{"formula": "Ge5C3", "sg": "P-43m", "xc": "PBEsol", "incompressibility [GPa]": 137}
{"formula": "SnMn6Ge", "sg": "P4/mmm", "xc": "revPBE", "remark": "not the ground state", "magnetization M [μB/atom]": 1.59}
{"formula": "CuInF2Cl2", "sg": "P4mm", "xc": "PBE+D3(BJ)", "enthalpy of formation [eV/atom]": -1.28}
{"formula": "Al2TiHf3C2", "sg": "P-6m2", "xc": "PBEsol", "density of electronic states g(E) within roughly 0.4 eV on either side of the Fermi level [states/eV per atom]": 0.346, "energy per atom referenced to the P3m1 atomic arrangement [meV atom⁻¹]": -0.021}
{"formula": "Cu2Ga", "sg": "I4/mmm", "xc": "AM05", "density of electronic states g(E) within roughly 0.2 eV on either side of the Fermi level [states/eV per atom]": 0.252, "mean carrier speed at the Fermi energy [10⁵ m/s]": 10.64}
{"formula": "rhombohedral potassium niobium oxide", "sg": "R3m", "xc": "WC", "average electron effective mass [m_e]": 0.56}
{"formula": "NiMoRu2", "sg": "P2/m", "xc": "LAK", "density of electronic states g(E) within roughly 0.2 eV on either side of the Fermi level [states/eV per atom]": 1.028, "mean carrier speed at the Fermi energy [10⁵ m/s]": 3.098}
{"formula": "CoPtAgAl", "sg": "F-43m", "case": "on the lattice of RuPtAgAl", "xc": "PBEsol", "average nearest-neighbour interatomic distance [Å]": 2.667, "⟨dNN⟩ (Co site, 8-fold coordination) [Å]": 2.667}